First-principles data

r²SCAN+rVV10 predicts that the band of the bend of SiH bonded to three Si (18 modes per cell) on Si(111), with one H on each top Si atom (1.2 nm² cell) has an intensity-weighted mean harmonic frequency of 624 cm^-1 and a harmonic band position after H → D exchange of 462 cm^-1.
DFT-r2SCAN predicts that H at an interstitial site in a-InGaZnO4 (q = +1, hydroxyl, r(O–Ga) = 1.90 Å, r(O–In) = 2.17 Å, r(H···O) = 2.0 Å for the next-nearest O) (remark: a learned potential made the glass; this method's wavenumbers just missed their lab check) has a harmonic wavenumber of the O–H stretching mode of 3434 cm^-1, a d_O-H of 0.981 angstrom and a Bader charge on H of 0.61 e.
DFT (LDA) predicts that a rutile cell of 16 TiO2 formula units with 1 Ti replaced with Ca and 2 H inserted interstitially (most stable configuration found, fully relaxed cell, P1 symmetry, parent rutile axes a ≤ b, monodomain response at 0 K and fixed strain) (remark: the same calculation in r2SCAN+rVV10 missed its lab check; the rutile cell can't hold a distortion that may lower it; undoped rutile TiO2 comes out much too soft) has a smallest principal static dielectric constant ε_s,min of 84.7, an intermediate principal static dielectric constant of 104 and a static dielectric constant κ along the highest-permittivity principal axis of 142.
r²SCAN+rVV10 gives tetragonal P42/nmc HfO2 (epitaxially strained to the (001) plane of the polar phase at +1% biaxial strain, in its own lowest-energy orientation) (remark: this method missed its lab check) a relative energy (polar Pca2_1 film = 0) of 86.4 meV per formula unit.
r²SCAN+rVV10 predicts that the reaction CF3COOH → O2CCF3* + H* (opening one of the surface's Si-O bonds) on amorphous SiO2 with 4.1 OH per 100 Å² of surface (surface cell area 1.45 nm²) (remark: this method missed its lab check on barriers; a lower path may exist; one patch of a glass that a learned potential made; the slab has a lower form) has an activation barrier relative to the adsorbed state of 1.47 eV and a transition-state level, with the zero of energy at the separated reactants of 0.45 eV.
unimolecular rate theory on r²SCAN-D4//PBE0-D3(BJ) gives gaseous Al(N(CH3)2)2(hfac) (10 Pa in 100 Pa of N2, hfac: hexafluoroacetylacetonate) (remark: the same calculation in ωB97M-V missed its lab check on main-group rates) an upper bound on the total one-step unimolecular decomposition rate constant, as log10(k/s⁻¹), at 100 °C of -16.8, an upper bound on the total one-step unimolecular decomposition rate constant, as log10(k/s⁻¹), at 200 °C of -10.1, an upper bound on the total one-step unimolecular decomposition rate constant, as log10(k/s⁻¹), at 300 °C of -5.1, an upper bound on the total one-step unimolecular decomposition rate constant, as log10(k/s⁻¹), at 400 °C of -1.5 and a lower bound on decomposition temperature T_dec, defined by a total one-step unimolecular rate of 0.01 s⁻¹ of 385 °C.
CCSD(T)//ωB97X-D3(BJ) predicts that the gas-phase dissociative electron attachment e⁻ + GeH(OH) → GeH + OH⁻ (remark: not checked against measurements) has a thermodynamic threshold (T = 0 K) of 2.52 eV.
optB88-vdW on rev-vdW-DF2 geometries gives an ordered monolayer of the phosphonic acid C8H19O3P (R-PO(OH)2 → RPO3H* + ½ H2, R = octyl) on Mo(110) (clean surface) (Γ = 3.58 molecules nm⁻², 1/cell) (remark: not checked against measurements; noisy by about 0.05 eV) a WF of the uncoated surface of 4.85 eV.
rev-vdW-DF2//r²SCAN+rVV10 gives 1-dimethylamino-2-propanol adsorbed on hydroxylated α-Al2O3(0001), with 15.3 bridging OH per nm² (undissociated, 0.73 molecules/nm²) (remark: not checked against measurements) an energy of adsorption, negative when adsorption is favorable of -0.98 eV.
PBE0-D3(BJ)//ωB97X-D3(BJ) predicts that the gas-phase ion-pair formation e⁻ + AlMe2(OiPr) → AlMe(OiPr)⁺ + CH3⁻ + e⁻ (remark: not checked against measurements) has a thermodynamic threshold (T = 0 K) of 9.79 eV.
DFT-r2SCAN predicts that (0001) cleavage through a layer of substitutional S on Ru sites in Ru [#194] (S coverage 3.95 atoms nm⁻² or 1 per 4 primitive 1×1 cells, no net cell charge, cleavage through a 2.13 Å interlayer gap) has a rigid decohesion energy at an opening of 0.25 Å of 0.378 J m⁻², a rigid decohesion energy at an opening of 0.45 Å of 0.935 J m⁻², a rigid decohesion energy at an opening of 0.49 Å of 1.052 J m⁻², a rigid decohesion energy at an opening of 0.65 Å of 1.517 J m⁻², a rigid decohesion energy at an opening of 0.9 Å of 2.188 J m⁻² and a rigid decohesion energy at an opening of 1.4 Å of 3.198 J m⁻².
r²SCAN+rVV10 gives a single Pd adatom at a close-packed step of W(110) (remark: this method missed its lab check on metal adatoms; the slab's magnetism may be an artefact) an E_ads(step foot) relative to the gas-phase atom (negative = exothermic) of -5.323 eV.